First-principles data

We ran r2SCAN+rVV10 on the reaction O-H* + SiMe3Cl → O-SiMe2Cl* + CH4 (first ligand exchange) on OH-covered a-SiO<sub>2</sub> with 4.1 OH nm⁻² (surface supercell of 1.45 nm²) (remark: one patch of a glass that a learned potential made) and found that its H-C distance at the transition state (a bond that the reaction forms) is 1.52 Å, its Si-O distance at the transition state (a bond that the reaction forms) is 1.82 Å, its O-H distance at the transition state (a bond that the reaction breaks) is 1.10 Å, its Si-C distance at the transition state (a bond that the reaction breaks) is 2.11 Å and its lower bound on the transition state's imaginary frequency is 915 cm-1.